First-principles data

r2SCAN-D4//ωB97X-D3(BJ) predicts that the gas-phase dissociative ionization e⁻ + InMe2(SiH3) → InMe(SiH3)⁺ + CH3 + 2 e⁻ (remark: not checked against measurements) has a thermochemical threshold energy at 0 K of 8.39 eV.
r2SCAN+rVV10 gives the band of the bend of OH bonded to Si (mixed with the Si-O stretch of OH bonded to Si; the higher in wavenumber of 2 such; one mode per cell) at the reacting site after the step O-H* + SiH2I2 → O-SiH2I* + HI on α-cristobalite SiO2(101) with 4.9 single silanols per nm² (1.6 nm² cell) (remark: the product may have lower forms) a share of the named motion in the band of 41 %.